| compound | space group | theory | work function [eV] |
|---|---|---|---|
| In7 La3 Pt4(001) surface | C2/m, #12 | r²SCAN | 3.95 |